Within GGA-PBEsol, the (100) facet of Li4AgCl5 (space group I4/mmm, no. 139) (5.6 Å thick) is found to have an E_vac − E_VBM of 5.04 eV.